CH3 adsorbed on Mo(321) precovered with 1.2 PhEt per nm² (1.67 nm² cell, PhEt: ethylbenzene) was studied in rev-vdW-DF2, where its d(C_ads–Mo_surf), shortest equals 2.23 Å and its longest C-H bond length in the adsorbate equals 1.13 Å.